PBEsol gives Nb2RuCu (space group Cmmm, no. 65) a bulk modulus of 218 GPa. PBEsol predicts that MgCd2Hg2S5 (space group Imm2) has a bulk modulus of 60 GPa. PET-OMat-S+D3(BJ) (machine-learned potential) gives Ag2GaAlO4 (space group I-4, no. 82) (remark: doubtful: the cell is unstable against strain in DFT) a bulk modulus of 111 GPa. PBEsol predicts that Sc4GaAs5 (space group Imm2) has a bulk modulus of 59 GPa. PBEsol gives BeZn3S2Te2 (space group Amm2, no. 38) a bulk modulus of 64 GPa. PET-OMAD-S (machine-learned potential) predicts that WVSi2 (space group P4mm, no. 99) has a bulk modulus of 205 GPa. PBEsol gives PbGe9 (space group Cm, no. 8) a bulk modulus of 60 GPa. LDA predicts that LiTlO (space group R-3m) has a bulk modulus of 45 GPa. PBEsol gives Cd7ZnSe8 (space group P3m1, no. 156) a bulk modulus of 53 GPa. PET-OMAD-S (machine-learned potential) predicts that Ga3Al2P4Sb (space group R3m, no. 160) has a bulk modulus of 72 GPa. rigid-ion Morse (force field) predicts that Mg2TiGeO6 (space group R3, no. 146) has a bulk modulus of 176 GPa. PBEsol gives TaNb5Cd3Ag (space group Amm2, no. 38) a bulk modulus of 132 GPa. PBEsol predicts that Sc2InAuO6 (space group P-1) has a bulk modulus of 172 GPa. PET-OMat-S (machine-learned potential) gives Ta3NbRh4In2 (space group Amm2, no. 38) a bulk modulus of 148 GPa. PET-OMat-S (machine-learned potential) predicts that TaNb2P5 (space group Cmc2_1, no. 36) has a bulk modulus of 61 GPa. r²SCAN predicts that Ba2AuO2F (space group R-3m, no. 166) has a bulk modulus of 47 GPa. r²SCAN predicts that β-TeO3 (under 4 GPa) has a bulk modulus of 135 GPa. PBEsol predicts that SnGe3Si2N8 (space group R3m, no. 160) has a bulk modulus of 242 GPa. PBEsol predicts that Rb2RuClBr5 (space group I4mm, no. 107) has a bulk modulus of 14 GPa. MACE-MPA-0 (machine-learned potential) gives CsRb3TlBr5 (space group P1) a bulk modulus of 12 GPa. rVV10 predicts that PbZnSe2 (space group R3m, no. 160) has a bulk modulus of 39 GPa. SevenNet-l3i5 (machine-learned potential) predicts that Gd2ScInO (space group P4/mmm) (remark: not the ground state) has a bulk modulus of 84 GPa. PBEsol predicts that Sn4GeSe5 (space group R-3m) has a bulk modulus of 58 GPa. PBEsol gives K2TeO4 (space group I-42m, no. 121) a bulk modulus of 18 GPa. PET-OMAD-S (machine-learned potential) gives SiO2 (space group Pna2_1, no. 33) a bulk modulus of 16 GPa. As measured, SiO2 (amorphous, fused quartz) has a bulk modulus of 36.9 GPa (293 K). HSE06 predicts that VCr3W2 (space group Amm2, no. 38) has a bulk modulus of 288 GPa. HSE06 gives Sr2NiCuSb2 (space group P-6m2, no. 187) a bulk modulus of 55 GPa. GAM gives Li2LaInO4 (space group I-42m, no. 121) a bulk modulus of 68 GPa. PBEsol predicts that TiNb3 (space group P4/nmm, no. 129) has a bulk modulus of 159 GPa. PET-MAD-S 1.6 (machine-learned potential) predicts that YTiRuAg (space group P4mm, no. 99) has a bulk modulus of 99 GPa. PBEsol predicts that Rb2AgAuTe2 (space group P-6m2, no. 187) has a bulk modulus of 29 GPa. PET-OMAD-S (machine-learned potential) gives ScHf2Pt3 (space group P4/mmm) a bulk modulus of 147 GPa.